Computed values

According to HLE17, C16H22N2O4S (P1) (under an applied pressure of 4 GPa) has a CBM effective mass of 0.99 m_e.